DFT results

## InCuNi₂ in Amm2
PET-OMat-S (machine-learned potential) results
remark: without LO-TO splitting
highest-frequency Γ mode without LO–TO splitting: 245 1/cm